compound	space group	system	theory	remark	work function φ [eV]
Fe4Ni	R-3m	(10-11) surface, 8.4 Å film	r2SCAN+rVV10	-	4.4
LaIrSn3	I4mm	(100) surface, 9.5 Å film	HSE06	-	4.2
(11-20) hexagonal SnZnNb4C2 surface	P-6m2	film thickness 7.9 Å	r2SCAN	-	3.7
Zn4Cu2Y3	-	(001) slab, around 8 Å in thickness, indices relative to the ordered structure's axes, outermost Y exchanged for Sc	LDA	-	3.9
(001) tetragonal CuZrGe surface	P4/nmm	film thickness 6.7 Å	BEEF-vdW	-	3.7
Pt3Au2	-	(0001) film, about 12 Å thick ({111} on the underlying cubic axes), with Cu for the outermost Pt	HSE06	doubtful	4.5
Sc3CoGa3Sn2	P-62m	(10-10) surface, 18.0 Å film	PBEsol	-	3.9
FeTaZr2	-	(110) slab, approximately 9 Å thick, with Mn on the outermost Fe sites	BLYP	-	3.0
(010) monoclinic Rh3Ir7 surface	C2/m	film thickness 3.8 Å	HSE06	-	5.7
monoclinic Ti2TaHfSe8	Cm	2D form, 2L	HSE12s	-	5.1
Sb6S4Se2Te3	-	neutral Sb-on-S antisite (site 3 of 4) in a sheet, 30-atom cell	r2SCAN	doubtful	5.0
(110) cubic AlZnCuPd surface	F-43m	film thickness 10.6 Å	HSE06	-	4.8
Sn2ZnHf6	-	(10-10) slab, around 13 Å in thickness, indices relative to the ordered structure's axes, outermost Sn exchanged for Sb	HSEsol	-	3.9
(010) monoclinic Cu7Pt3 surface	C2/m	film thickness 7.5 Å	HSE06	-	4.9
AlZnAu2La	-	(100) slab, ≈8-Å-thick layer	HSE06	-	3.6
Fe3Ni8	C2/m	(110) surface, 9.5 Å film	HSE06	doubtful: the cells may be in different spin or electronic states, so their differences needn't come from the stated change	4.1
Sc4C2F3	-	P on the C site in a sheet, 1/8 substitution	r2SCAN-L	doubtful	3.6
Fe2Ge	-	(10-10) film, about 11 Å thick, with Pt for the outermost Fe	PBEsol	-	5.0
(100) monoclinic Ag3Au8 surface	C2/m	film thickness 4.4 Å	r2SCAN	doubtful	5.0
(100) tetragonal ZnScMg2 surface	I4/mmm	film thickness 4.5 Å	SOGGA	-	3.6
(11-20) rhombohedral WNb2TaC4 surface	R3m	film thickness 7.8 Å	rev-vdW-DF2	-	4.4
(100) tetragonal Bi2Sr4O surface	I4mm	film thickness 12.4 Å	LDA	-	2.4
monoclinic Sn3NbS8	P2/m	2D form, 2L	HSE06+D3(BJ)	-	5.8
Sn4CdSe5	-	(001) slab, thickness ≈ 15 Å, indexed as {100} in the underlying cubic cell	HSE06	-	4.2